a-InGaZnO4 obtained at a quenching rate of 3 K ps⁻¹, O atom (bonded to 1 In and 2 Ga at 1.80 to 2.25 Å), non-defective cell, melt-quench realization 2 by LAK on r2SCAN geometries (remark: such values missed their lab check; a learned potential made the glass; the sign means little, as η is near 1) => nuclear quadrupole coupling constant C_Q of ¹⁷O 5.03 MHz